* gas-phase proton-transfer reaction PtClI(CO)₂ + HI → PtI₂(CO)₂ + HCl: transition-state theory with Eckart tunneling on PBE0-D3(BJ)//ωB97X-D3(BJ) (remark: the same calculation in ωB97M-V missed its lab check on rates) log10 of the high-pressure-limit rate constant (cm³ molecule⁻¹ s⁻¹) at 100 °C -18.7, log10 of the high-pressure-limit rate constant (cm³ molecule⁻¹ s⁻¹) at 200 °C -17.7, log10 of the high-pressure-limit rate constant (cm³ molecule⁻¹ s⁻¹) at 300 °C -17.0, log10 of the high-pressure-limit rate constant (cm³ molecule⁻¹ s⁻¹) at 400 °C -16.4
* gas-phase reaction Mo(MeCp)(CO)(NO) + Si(OH)(OSiH3)3 → MoH(OSi(OSiH3)3)(MeCp)(CO)(NO), second reactant: a molecular model of a lone silanol; surface modeled: silica: transition-state theory with Eckart tunneling on PBE0-D3(BJ)//ωB97X-D3(BJ) (remark: not checked against measurements; overstated, as the saddle lies below the reactants) log10 of the high-pressure-limit rate constant (cm³ molecule⁻¹ s⁻¹) at 100 °C -12.2, log10 of the high-pressure-limit rate constant (cm³ molecule⁻¹ s⁻¹) at 200 °C -13.4, log10 of the high-pressure-limit rate constant (cm³ molecule⁻¹ s⁻¹) at 300 °C -14.2, log10 of the high-pressure-limit rate constant (cm³ molecule⁻¹ s⁻¹) at 400 °C -14.7
* the gas-phase ligand exchange Cu(acac)2 + SiCl4 → Cu(acac)Cl + SiCl3OC(CH3)(CHC(CH3)(O)), acac: acetylacetonate: transition-state theory with Eckart tunneling on r²SCAN-D4//ωB97X-D3(BJ) (remark: not checked against measurements) log10 of the high-pressure-limit rate constant (cm³ molecule⁻¹ s⁻¹) at 100 °C -22.9, log10 of the high-pressure-limit rate constant (cm³ molecule⁻¹ s⁻¹) at 200 °C -21.4, log10 of the high-pressure-limit rate constant (cm³ molecule⁻¹ s⁻¹) at 300 °C -20.4, log10 of the high-pressure-limit rate constant (cm³ molecule⁻¹ s⁻¹) at 400 °C -19.6
* gas-phase ligand exchange Rh(C2H4)2(acac) + GeH4 → RhH(C2H4)2 + GeH3OC(CH3)(CHC(CH3)(O)), acac: acetylacetonate: transition-state theory with Eckart tunneling on r²SCAN-D4//ωB97X-D3(BJ) (remark: not checked against measurements; a far lower saddle may exist) log10 of the high-pressure-limit rate constant (cm³ molecule⁻¹ s⁻¹) at 100 °C -31.6, log10 of the high-pressure-limit rate constant (cm³ molecule⁻¹ s⁻¹) at 200 °C -27.7, log10 of the high-pressure-limit rate constant (cm³ molecule⁻¹ s⁻¹) at 300 °C -25.2, log10 of the high-pressure-limit rate constant (cm³ molecule⁻¹ s⁻¹) at 400 °C -23.4
* the gas-phase reaction Mo(CO)5 + SiH(OSiH3)3 → MoH(Si(OSiH3)3)(CO)5, second reactant: a molecular model of a hydride; surface modeled: silica: transition-state theory with Eckart tunneling on ωB97M-V//ωB97X-D3(BJ) (remark: not checked against measurements; in ωB97M-V at 300 °C it's limited by collisions, so only an upper bound; a lower saddle may exist; part of the path wasn't followed, so the barrier may be higher; overstated, as the saddle lies below the reactants) log10 of the high-pressure-limit rate constant (cm³ molecule⁻¹ s⁻¹) at 100 °C -9.7, log10 of the high-pressure-limit rate constant (cm³ molecule⁻¹ s⁻¹) at 200 °C -9.6, log10 of the high-pressure-limit rate constant (cm³ molecule⁻¹ s⁻¹) at 300 °C -9.6, log10 of the high-pressure-limit rate constant (cm³ molecule⁻¹ s⁻¹) at 400 °C -9.8
* protolysis reaction TaF₅(g) + CH₃C(O)OH(g) → Ta(CH₃C(O)O)F₄(g) + HF(g): transition-state theory with Eckart tunneling on PBE0-D3(BJ)//ωB97X-D3(BJ) (remark: the same calculation in ωB97M-V missed its lab check on rates; overstated, as the saddle lies below the reactants) log10 of the high-pressure-limit rate constant (cm³ molecule⁻¹ s⁻¹) at 100 °C -13.6, log10 of the high-pressure-limit rate constant (cm³ molecule⁻¹ s⁻¹) at 200 °C -13.9, log10 of the high-pressure-limit rate constant (cm³ molecule⁻¹ s⁻¹) at 300 °C -14.0, log10 of the high-pressure-limit rate constant (cm³ molecule⁻¹ s⁻¹) at 400 °C -14.1
* exchange reaction CrO₂Cl₂(g) + SiH₂Cl₂(g) → CrH(O)₂Cl(g) + SiHCl₃(g): transition-state theory with Eckart tunneling on PBE0-D3(BJ)//ωB97X-D3(BJ) (remark: not checked against measurements) log10 of the high-pressure-limit rate constant (cm³ molecule⁻¹ s⁻¹) at 100 °C -28.0, log10 of the high-pressure-limit rate constant (cm³ molecule⁻¹ s⁻¹) at 200 °C -25.3, log10 of the high-pressure-limit rate constant (cm³ molecule⁻¹ s⁻¹) at 300 °C -23.5, log10 of the high-pressure-limit rate constant (cm³ molecule⁻¹ s⁻¹) at 400 °C -22.2
* gas-phase protolysis Ru(Me-amd)2(CO)2 + (CH3)3CNH2 → Ru((CH3)3CNH)(Me-amd)(CO)2 + HMe-amd, HMe-amd: N,N'-dimethylacetamidine, Me-amd: N,N'-dimethylacetamidinate: transition-state theory with Eckart tunneling on ωB97M-V//ωB97X-D3(BJ) (ωB97X-V for some structures) (remark: this method missed its lab check on rates; in ωB97M-V at 300 °C it's limited by the products' separation, so only an upper bound; overstated, as the saddle lies below the reactants; a second search found a slower path, over a saddle) log10 of the high-pressure-limit rate constant (cm³ molecule⁻¹ s⁻¹) at 100 °C -24.4, log10 of the high-pressure-limit rate constant (cm³ molecule⁻¹ s⁻¹) at 200 °C -21.0, log10 of the high-pressure-limit rate constant (cm³ molecule⁻¹ s⁻¹) at 300 °C -18.7, log10 of the high-pressure-limit rate constant (cm³ molecule⁻¹ s⁻¹) at 400 °C -17.1
* exchange reaction TaH₃F₂(g) + SiH₄(g) → TaH₄F(g) + SiH₃F(g): transition-state theory with Eckart tunneling on CCSD(T)//ωB97X-D3(BJ) (remark: not checked against measurements; its basis overbinds saddles with such heavy atoms, so the barrier is probably too low) log10 of the high-pressure-limit rate constant (cm³ molecule⁻¹ s⁻¹) at 100 °C -27.7, log10 of the high-pressure-limit rate constant (cm³ molecule⁻¹ s⁻¹) at 200 °C -24.7, log10 of the high-pressure-limit rate constant (cm³ molecule⁻¹ s⁻¹) at 300 °C -22.8, log10 of the high-pressure-limit rate constant (cm³ molecule⁻¹ s⁻¹) at 400 °C -21.4
* gas-phase protolysis Hf(N(CH3)2)3Cp + N2H4 → Hf(N(CH3)2)2(NH2NH)Cp + HN(CH3)2: transition-state theory with Eckart tunneling on PBE0-D3(BJ)//ωB97X-D3(BJ) (remark: the same calculation in ωB97M-V missed its lab check on rates) log10 of the high-pressure-limit rate constant (cm³ molecule⁻¹ s⁻¹) at 100 °C -19.0, log10 of the high-pressure-limit rate constant (cm³ molecule⁻¹ s⁻¹) at 200 °C -18.4, log10 of the high-pressure-limit rate constant (cm³ molecule⁻¹ s⁻¹) at 300 °C -18.0, log10 of the high-pressure-limit rate constant (cm³ molecule⁻¹ s⁻¹) at 400 °C -17.6
* the gas-phase ligand exchange Rh(CH2CHCH2)(CO)2 + GeH4 → RhH(CO)2 + GeH3CH2CHCH2: transition-state theory with Eckart tunneling on PW6B95-D3(BJ)//ωB97X-D3(BJ) (remark: not checked against measurements) log10 of the high-pressure-limit rate constant (cm³ molecule⁻¹ s⁻¹) at 100 °C -24.3, log10 of the high-pressure-limit rate constant (cm³ molecule⁻¹ s⁻¹) at 200 °C -21.9, log10 of the high-pressure-limit rate constant (cm³ molecule⁻¹ s⁻¹) at 300 °C -20.4, log10 of the high-pressure-limit rate constant (cm³ molecule⁻¹ s⁻¹) at 400 °C -19.4
* exchange reaction SiF₄(g) + SiCl₄(g) → SiClF₃(g) + SiCl₃F(g): transition-state theory with Eckart tunneling on ωB97M-V//ωB97X-D3(BJ) (remark: not checked against measurements) log10 of the high-pressure-limit rate constant (cm³ molecule⁻¹ s⁻¹) at 100 °C -38.0, log10 of the high-pressure-limit rate constant (cm³ molecule⁻¹ s⁻¹) at 200 °C -32.9, log10 of the high-pressure-limit rate constant (cm³ molecule⁻¹ s⁻¹) at 300 °C -29.6, log10 of the high-pressure-limit rate constant (cm³ molecule⁻¹ s⁻¹) at 400 °C -27.3
* oxidative addition Mo(C₆H₆)(CO)₂(g) + CH₃OH(g) → MoH(C₆H₆)(CH₃O)(CO)₂(g): transition-state theory with Eckart tunneling on r²SCAN-D4//ωB97X-D3(BJ) (remark: the same calculation in ωB97M-V missed its lab check on rates; may be far slower at low pressure) log10 of the high-pressure-limit rate constant (cm³ molecule⁻¹ s⁻¹) at 100 °C -14.2, log10 of the high-pressure-limit rate constant (cm³ molecule⁻¹ s⁻¹) at 200 °C -14.2, log10 of the high-pressure-limit rate constant (cm³ molecule⁻¹ s⁻¹) at 300 °C -14.2, log10 of the high-pressure-limit rate constant (cm³ molecule⁻¹ s⁻¹) at 400 °C -14.1
* protolysis reaction ZrCl₄(g) + (CH₃)₃CNH₂(g) → Zr((CH₃)₃CNH)Cl₃(g) + HCl(g): transition-state theory with Eckart tunneling on PBE0-D3(BJ)//ωB97X-D3(BJ) (remark: the same calculation in ωB97M-V missed its lab check on rates) log10 of the high-pressure-limit rate constant (cm³ molecule⁻¹ s⁻¹) at 100 °C -21.6, log10 of the high-pressure-limit rate constant (cm³ molecule⁻¹ s⁻¹) at 200 °C -20.0, log10 of the high-pressure-limit rate constant (cm³ molecule⁻¹ s⁻¹) at 300 °C -18.9, log10 of the high-pressure-limit rate constant (cm³ molecule⁻¹ s⁻¹) at 400 °C -18.1
* the gas-phase ligand exchange W(CH3)6 + SiH3N(CH3)2 → W(N(CH3)2)(CH3)5 + SiH3CH3: transition-state theory with Eckart tunneling on PW6B95-D3(BJ)//ωB97X-D3(BJ) (remark: not checked against measurements) log10 of the high-pressure-limit rate constant (cm³ molecule⁻¹ s⁻¹) at 100 °C -37.4, log10 of the high-pressure-limit rate constant (cm³ molecule⁻¹ s⁻¹) at 200 °C -33.4, log10 of the high-pressure-limit rate constant (cm³ molecule⁻¹ s⁻¹) at 300 °C -30.8, log10 of the high-pressure-limit rate constant (cm³ molecule⁻¹ s⁻¹) at 400 °C -29.0
* gas-phase ligand exchange Al(CH3CH(CH3)O)(CH3)2 + GeH4 → AlH(CH3)2 + GeH3OCH(CH3)2: transition-state theory with Eckart tunneling on PBE0-D3(BJ)//ωB97X-D3(BJ) (remark: not checked against measurements; in ωB97M-V at 300 °C it's limited by the products' separation, so only an upper bound) log10 of the high-pressure-limit rate constant (cm³ molecule⁻¹ s⁻¹) at 100 °C -25.3, log10 of the high-pressure-limit rate constant (cm³ molecule⁻¹ s⁻¹) at 200 °C -21.6, log10 of the high-pressure-limit rate constant (cm³ molecule⁻¹ s⁻¹) at 300 °C -19.2, log10 of the high-pressure-limit rate constant (cm³ molecule⁻¹ s⁻¹) at 400 °C -17.9